Computed values

* BaY2GeN4 in Cmcm: DFT (r2SCAN) distance to the next valence band 0.00 eV